{"formula": "beta-cristobalite SiO2", "sg": "I-42d", "case": "N_O, substituted fraction x = 1/16", "xc": "DFT (PBEsol)", "total spin moment ms of the cell [μ_B]": 1.001, "max. atomic spin moment ms [μ_B]": 0.540}
{"formula": "Al2PAs", "sg": "P-4m2", "case": "neutral Al_As, simulation box of 32 atoms", "xc": "DFT (PBEsol)", "remark": "doubtful: the moment doesn't fit the electron count, so bands are partly filled on this k-mesh", "total spin moment ms of the cell [μ_B]": 1.663, "max. atomic spin moment ms [μ_B]": 0.167}
{"formula": "NaFeO2", "sg": "C2/m", "case": "neutral V_Na, simulation box of 32 atoms", "xc": "DFT (PBEsol)", "total spin moment ms of the cell [μ_B]": 3, "max. atomic spin moment ms [μ_B]": 3.510}
{"formula": "Al4PAs2Sb", "sg": "R3m", "case": "Si_Sb, substituted fraction x = 1/4", "xc": "hybrid DFT (HSE06)", "remark": "doubtful", "total spin moment ms of the cell [μ_B]": 0.000, "max. atomic spin moment ms [μ_B]": 0.000}